| crystal | space group | case | method | remark | result | experiment |
|---|---|---|---|---|---|---|
| stishovite (O2Si) | #136 | (110)-oriented surface, 12.0 Å thick film | PBE | - | electron affinity 4.18 eV | O2Si (amorphous): electron affinity = 0.9 eV (298 K) |
| BrClN2Zr2 | #160 | - | SCAN | - | conduction-band effective mass 0.81 m_e | - |
| Li4AgCl5 | I4/mmm | Se substituting for Cl (next to 1 Ag and 5 Li), 20% Se | HSE06 | doubtful | net spin magnetic moment per cell 0.000 Bohr magnetons; largest on-site spin moment 0.000 Bohr magnetons | - |
| NTiZr | #31 | neutral point defect V_Zr, relative to the pure elements, supercell of 24 atoms | PET-OMat-S (machine-learned potential) | - | formation energy E_f 3.32 eV | - |
| Hg5S3Te2 | R3m | (11-20) surface, 6.6 Å film | PBE | - | surface energy σ 0.10 J m⁻² | - |
| Al3GaP4(010) slab | #8 | 3.9 Å thick film | PET-MAD-S 1.6 (machine-learned potential) | - | surface energy σ 0.75 J m⁻² | - |
| AgBr6Cs2Y | #225 | neutral point defect H_i, relative to the pure elements, supercell of 30 atoms | r²SCAN+rVV10 | doubtful: it includes the strain energy of another functional's geometry | formation energy E_f 2.28 eV | - |
| PtSb2 | #164 | - | PBEsol | - | lattice parameter a 3.935 Å; c 5.209 Å; crystal density 10.43 g/cm^3; mean nearest-neighbor separation 2.677 Å; separation of the closest pair of atoms 2.677 Å | PtSb2 (Pa-3): density = 10.964 g/cm³ (300 K) |
| CdZnSiO4 | Imma | - | PBE+D3 | - | conduction-band effective mass 0.27 m_e | - |
| CuNaO | #139 | point defect Ni_Cu, 1-in-12 replacement | PBEsol | - | largest on-site spin moment 0.749 Bohr magnetons | - |
| O4Pt3Sr | #223 | - | PBE | - | crystal density 11.77 g/cm^3; mean nearest-neighbor separation 2.153 Å; lattice parameter a 5.924 Å; average distance from Sr to its 8 nearest neighbors 2.565 Å | - |
| B8Re3W | #8 | neutral point defect V_Re (site 2 of 2), relative to the pure elements, supercell of 24 atoms | PBEsol | - | formation energy E_f 5.82 eV | - |